Computed values

## FePd7 (I4/mmm)
r2SCAN results
K0: 185 GPa

## PrGa (Cmcm)
r2SCAN results
energy width of the hyperbolic regime: 0.00 eV
chroma C*: 2
lightness L*: 72
CIELAB red–green component: 2
CIE 1976 colour parameter b*: 0.0
lowest principal plasma energy: 2.63 eV

## rhombohedral Sr3Ir2O9 (R-3c)
HSE06 results
calculated E_gap: 2.2 eV

## orthorhombic BaDy2CoO5 (Immm)
r²SCAN+U results
formation energy: -3.2 eV atom⁻¹

## triclinic Y4In4O11 (P1)
r2SCAN results
D_calc: 6.42 g/cm³
decomposition energy (negative if stable): 138 meV atom⁻¹
cohesive energy per atom: 5.73 eV atom⁻¹

## Cu2HgSnTe3Se (Cm)
r2SCAN results
formation energy: -0.2 eV atom⁻¹

## tetragonal MgZnTe2 (P-4m2)
HSE06 results
calculated direct band gap: 2.55 eV
calculated energy gap including spin-orbit interaction: 2.25 eV

## Ti6Ni7 (R-3m)
r2SCAN results
formation energy: -0.4 eV atom⁻¹